Calculated properties

Within PBEsol (partly with r2SCAN force constants) + T-matrix and Boltzmann transport, Sb on Ge's site in diamond-cubic Ge (space group Fd-3m) (charge +1, no free-carrier scattering, 1e20 defects/cm³) (remark: the same calculation in r2SCAN missed its lab check on dopants that give free carriers; the host's gap nearly or wholly closes in this functional) is found to have a lattice thermal conductivity at 300 K (with only the defect's mass change) of 44.1 W/(m K) and a lattice thermal conductivity at 300 K (with only the defect's force-constant change) of 47.6 W/(m K).

zinc-blende InP (space group F-43m) was studied in HSE06 (partly with r2SCAN force constants) + Boltzmann transport (3- and 4-phonon and isotope scattering) (remark: only informally compared with measurements), where its lattice thermal conductivity at 300 K (free paths limited by boundaries to 20 nm) equals 5.16 W/(m K), its lattice thermal conductivity at 300 K (free paths limited by boundaries to 100 nm) equals 14.8 W/(m K) and its lattice thermal conductivity at 300 K (free paths limited by boundaries to 1000 nm) equals 39.8 W/(m K).

A B substitutional on In (B_In) in bixbyite In2O3 (In site with C2 symmetry, neutral charge state, off-site B resembling an interstitial-vacancy pair, defect concentration 1×10²⁰ cm⁻³) was studied in r2SCAN + T-matrix and Boltzmann transport (remark: this method missed its lab check), where its lattice thermal conductivity at 300 K (free paths limited by boundaries to 20 nm) equals 3.03 W/(m K), its lattice thermal conductivity at 300 K (free paths limited by boundaries to 100 nm) equals 4.47 W/(m K) and its lattice thermal conductivity at 300 K (free paths limited by boundaries to 1000 nm) equals 7.07 W/(m K).

An Al substitutional on B (Al_B) in zinc-blende BP (neutral charge state, defect density 1×10²⁰ cm⁻³) was studied in HSE06 (partly with r2SCAN force constants) + T-matrix and Boltzmann transport (remark: the same calculation in r2SCAN missed its lab check), where its lattice thermal conductivity at 300 K (free paths limited by boundaries to 20 nm) equals 27.7 W/(m K), its lattice thermal conductivity at 300 K (free paths limited by boundaries to 100 nm) equals 63.6 W/(m K) and its lattice thermal conductivity at 300 K (free paths limited by boundaries to 1000 nm) equals 126 W/(m K).

Within PBEsol (partly with r2SCAN force constants) + T-matrix and Boltzmann transport, a P substitutional on Be (P_Be) in wurtzite BeO (space group P63mc) (charge state +3, free-carrier scattering neglected, defect concentration 1 × 10²⁰ cm⁻³, directionally averaged) (remark: the same calculation in r2SCAN missed its lab check on dopants that give free carriers; the defect's scattering is probably a little low; from a small supercell, whose images affect the defect strongly; the force constants are rough) is found to have a lattice thermal conductivity at 300 K (free paths limited by boundaries to 20 nm) of 37.1 W/(m K), a lattice thermal conductivity at 300 K (free paths limited by boundaries to 100 nm) of 70.3 W/(m K) and a lattice thermal conductivity at 300 K (free paths limited by boundaries to 1000 nm) of 111 W/(m K).

Within r2SCAN + T-matrix and Boltzmann transport, Er at the C position in 4H-SiC (4H polytype, C k site, charge state +3, off-site Er resembling an interstitial-vacancy pair, free-carrier scattering neglected, directionally averaged) (remark: this method missed its lab check on dopants that give free carriers; the defect's scattering is probably a little low) is found to have a lattice thermal conductivity at 300 K (1e17 defects/cm³) of 422 W/(m K), a lattice thermal conductivity at 300 K (1e18 defects/cm³) of 381 W/(m K), a lattice thermal conductivity at 300 K (1e19 defects/cm³) of 246 W/(m K) and a lattice thermal conductivity at 300 K (1e20 defects/cm³) of 93.0 W/(m K).

Within PBEsol (partly with r2SCAN force constants) + T-matrix and Boltzmann transport, Ti on Ga's site in ZnInGaO4 (space group R3m) (ordered model, charge +1, no free-carrier scattering, 1e20 defects/cm³) (remark: the same calculation in r2SCAN missed its lab check on dopants that give free carriers; the defect's scattering is probably a little low; the real, disordered material conducts heat much less well) is found to have a lattice thermal conductivity at 300 K (perpendicular to c) of 24.7 W/(m K) and a lattice thermal conductivity at 300 K (along c) of 18.2 W/(m K).

A Fe substitutional on Al (Fe_Al) in zinc-blende AlAs (space group F-43m) (neutral defect with 5 unpaired electrons, concentration 1 × 10²⁰ cm⁻³) was studied in HSE06 (partly with r2SCAN force constants) + T-matrix and Boltzmann transport (remark: the same calculation in r2SCAN missed its lab check; leaves out scattering by the defect's spin or reorientation), where its lattice thermal conductivity at 300 K (free paths limited by boundaries to 20 nm) equals 7.92 W/(m K), its lattice thermal conductivity at 300 K (free paths limited by boundaries to 100 nm) equals 18.1 W/(m K) and its lattice thermal conductivity at 300 K (free paths limited by boundaries to 1000 nm) equals 35.3 W/(m K).

Al on Ga's site in alpha-Ga2O3 (space group R-3c) (neutral, 1e20 defects/cm³, averaged over directions) was studied in r2SCAN + T-matrix and Boltzmann transport (remark: this method missed its lab check), where its lattice thermal conductivity at 300 K (with only the defect's mass change) equals 16.0 W/(m K) and its lattice thermal conductivity at 300 K (with only the defect's force-constant change) equals 16.2 W/(m K).

Substitutional Nb (Nb_C) in cubic diamond (C) (charge state +1, off-center Nb, free-carrier scattering neglected) was studied in r2SCAN + T-matrix and Boltzmann transport (remark: this method missed its lab check on dopants that give free carriers; rough, as it's largely extrapolated to long waves), where its lattice thermal conductivity at 300 K (1e21 defects/cm³) equals 121 W/(m K).

Within r2SCAN + T-matrix and Boltzmann transport, a Ge substitutional on Al (Ge_Al) in α-Al2O3 (charge state -1, free-carrier scattering neglected, directionally averaged) (remark: this method missed its lab check on dopants that give free carriers; the defect's scattering is probably a little low) is found to have a lattice thermal conductivity at 300 K (1e17 defects/cm³) of 39.5 W/(m K), a lattice thermal conductivity at 300 K (1e18 defects/cm³) of 39.3 W/(m K), a lattice thermal conductivity at 300 K (1e19 defects/cm³) of 37.4 W/(m K), a lattice thermal conductivity at 300 K (1e20 defects/cm³) of 28.5 W/(m K) and a lattice thermal conductivity at 300 K (1e21 defects/cm³) of 14.3 W/(m K).

Zn in an interstitial position (Zn_i) in wurtzite AlN (defect charge q = 0, orientation-averaged) was studied in PBEsol (partly with r2SCAN force constants) + T-matrix and Boltzmann transport (remark: the same calculation in r2SCAN missed its lab check), where its lattice thermal conductivity at 300 K (1e17 defects/cm³) equals 311 W/(m K), its lattice thermal conductivity at 300 K (1e18 defects/cm³) equals 300 W/(m K), its lattice thermal conductivity at 300 K (1e19 defects/cm³) equals 234 W/(m K), its lattice thermal conductivity at 300 K (1e20 defects/cm³) equals 103 W/(m K) and its lattice thermal conductivity at 300 K (1e21 defects/cm³) equals 32.3 W/(m K).

In on Zr's site in monoclinic ZrO2 (space group P21/c) (charge -1, no free-carrier scattering, 1e20 defects/cm³, averaged over directions) was studied in HSE06 (partly with r2SCAN force constants) + T-matrix and Boltzmann transport (remark: the same calculation in r2SCAN missed its lab check on dopants that give free carriers; the defect's scattering is probably a little low; the host's anharmonic force constants fit less well than usual), where its lattice thermal conductivity at 300 K (free paths limited by boundaries to 20 nm) equals 4.85 W/(m K), its lattice thermal conductivity at 300 K (free paths limited by boundaries to 100 nm) equals 7.13 W/(m K) and its lattice thermal conductivity at 300 K (free paths limited by boundaries to 1000 nm) equals 9.49 W/(m K).

Within r2SCAN + T-matrix and Boltzmann transport, a Cl substitutional on O (Cl_O) in rutile GeO2 (space group P42/mnm) (charge state +1, free-carrier scattering neglected, directionally averaged) (remark: this method missed its lab check on dopants that give free carriers; the defect's scattering is probably a little low; rough, as an atom is too loosely held to be harmonic) is found to have a lattice thermal conductivity at 300 K (1e17 defects/cm³) of 53.5 W/(m K), a lattice thermal conductivity at 300 K (1e18 defects/cm³) of 53.2 W/(m K), a lattice thermal conductivity at 300 K (1e19 defects/cm³) of 51.4 W/(m K), a lattice thermal conductivity at 300 K (1e20 defects/cm³) of 42.8 W/(m K) and a lattice thermal conductivity at 300 K (1e21 defects/cm³) of 22.5 W/(m K).

Within HSE06 (partly with r2SCAN force constants) + T-matrix and Boltzmann transport, a W substitutional on B (W_B) in c-BN (electrically neutral, paramagnetic with 1 unpaired e⁻) (remark: the same calculation in r2SCAN missed its lab check; leaves out scattering by the defect's spin or reorientation; from a small supercell, whose images affect the defect strongly; the force constants are rough) is found to have a lattice thermal conductivity at 300 K (1e17 defects/cm³) of 883 W/(m K), a lattice thermal conductivity at 300 K (1e18 defects/cm³) of 839 W/(m K), a lattice thermal conductivity at 300 K (1e19 defects/cm³) of 659 W/(m K), a lattice thermal conductivity at 300 K (1e20 defects/cm³) of 273 W/(m K) and a lattice thermal conductivity at 300 K (1e21 defects/cm³) of 53.3 W/(m K).

A Fe substitutional on Mg (Fe_Mg) in MgO (space group Fm-3m) (defect density 1e20 cm-3, +1 charge state, 5 unpaired spins, electron-phonon scattering not included) was studied in HSE06 (partly with r2SCAN force constants) + T-matrix and Boltzmann transport (remark: the same calculation in r2SCAN missed its lab check on dopants that give free carriers; the defect's scattering is probably a little low; leaves out scattering by the defect's spin or reorientation), where its lattice thermal conductivity at 300 K (free paths limited by boundaries to 20 nm) equals 17.8 W/(m K), its lattice thermal conductivity at 300 K (free paths limited by boundaries to 100 nm) equals 28.2 W/(m K) and its lattice thermal conductivity at 300 K (free paths limited by boundaries to 1000 nm) equals 38.0 W/(m K).

A Sn substitutional on Si (Sn_Si) in zinc-blende Ge0.5Si0.5 (ordered structure, neutral charge state, defect concentration 1×10²⁰ cm⁻³) was studied in r2SCAN + T-matrix and Boltzmann transport (remark: this method missed its lab check; the real, disordered material conducts heat much less well), where its lattice thermal conductivity at 300 K (with only the defect's mass change) equals 58.3 W/(m K) and its lattice thermal conductivity at 300 K (with only the defect's force-constant change) equals 103 W/(m K).

Within r2SCAN + T-matrix and Boltzmann transport, H in an interstitial position (H_i) in zinc-blende InAs (q = +1, defect density 1×10²⁰ cm⁻³, without phonon-carrier scattering) (remark: this method missed its lab check on dopants that give free carriers; the defect's scattering is probably a little low; the host's gap nearly or wholly closes in this functional; rough, as an atom is too loosely held to be harmonic) is found to have a lattice thermal conductivity at 300 K (with only the defect's force-constant change, as if it had no mass) of 12.4 W/(m K).

Substitutional O (O_Si) in diamond cubic Si (off-site O (O_i-vacancy-like), q = -1, spin moment 1 μB per defect, n_def = 1×10²⁰ cm⁻³, carrier scattering not included) was studied in PBEsol (partly with r2SCAN force constants) + T-matrix and Boltzmann transport (remark: the same calculation in r2SCAN missed its lab check on dopants that give free carriers; leaves out scattering by the defect's spin or reorientation; from a small supercell, whose images affect the defect strongly; rough, as an atom is too loosely held to be harmonic; sensitive to a small gap between the defect's levels), where its lattice thermal conductivity at 300 K (free paths limited by boundaries to 20 nm) equals 10.1 W/(m K), its lattice thermal conductivity at 300 K (free paths limited by boundaries to 100 nm) equals 16.2 W/(m K) and its lattice thermal conductivity at 300 K (free paths limited by boundaries to 1000 nm) equals 22.5 W/(m K).

Within HSE06 (partly with r2SCAN force constants) + T-matrix and Boltzmann transport, a P substitutional on As (P_As) in zinc-blende GaAs (space group F-43m) (neutral charge state) (remark: the same calculation in r2SCAN missed its lab check) is found to have a lattice thermal conductivity at 300 K (1e17 defects/cm³) of 46.2 W/(m K), a lattice thermal conductivity at 300 K (1e18 defects/cm³) of 46.1 W/(m K), a lattice thermal conductivity at 300 K (1e19 defects/cm³) of 45.4 W/(m K), a lattice thermal conductivity at 300 K (1e20 defects/cm³) of 40.5 W/(m K) and a lattice thermal conductivity at 300 K (1e21 defects/cm³) of 25.0 W/(m K).

A Mg substitutional on Sn (Mg_Sn) in tetragonal rutile SnO2 (charge state -2, free-carrier scattering neglected, defect concentration 1 × 10²⁰ cm⁻³, directionally averaged) was studied in r2SCAN + T-matrix and Boltzmann transport (remark: this method missed its lab check on dopants that give free carriers; the defect's scattering is probably a little low), where its lattice thermal conductivity at 300 K (free paths limited by boundaries to 20 nm) equals 10.3 W/(m K), its lattice thermal conductivity at 300 K (free paths limited by boundaries to 100 nm) equals 18.8 W/(m K) and its lattice thermal conductivity at 300 K (free paths limited by boundaries to 1000 nm) equals 29.4 W/(m K).

An O substitutional on P (O_P) in zinc-blende AlP (space group F-43m) (defect charge +1, O in a relaxed off-site position, scattering by free carriers excluded, 1e20 defects per cm³) was studied in HSE06 (partly with r2SCAN force constants) + T-matrix and Boltzmann transport (remark: the same calculation in r2SCAN missed its lab check on dopants that give free carriers), where its lattice thermal conductivity at 300 K (with only the defect's mass change) equals 94.6 W/(m K).

Within PBEsol (partly with r2SCAN force constants) + T-matrix and Boltzmann transport, As on Sb's site in AlSb (space group F-43m) (neutral, 1e20 defects/cm³) (remark: the same calculation in r2SCAN missed its lab check) is found to have a lattice thermal conductivity at 300 K (with only the defect's mass change) of 33.7 W/(m K) and a lattice thermal conductivity at 300 K (with only the defect's force-constant change) of 36.8 W/(m K).

Within HSE06 (partly with r2SCAN force constants) + T-matrix and Boltzmann transport, Cu in an interstitial position (Cu_i) in wurtzite GaN (space group P63mc) (charge state +1, free-carrier scattering neglected, defect concentration 1 × 10²⁰ cm⁻³, directionally averaged) (remark: the same calculation in r2SCAN missed its lab check on dopants that give free carriers; the defect's scattering is probably a little low) is found to have a lattice thermal conductivity at 300 K (free paths limited by boundaries to 20 nm) of 15.3 W/(m K), a lattice thermal conductivity at 300 K (free paths limited by boundaries to 100 nm) of 31.4 W/(m K) and a lattice thermal conductivity at 300 K (free paths limited by boundaries to 1000 nm) of 58.3 W/(m K).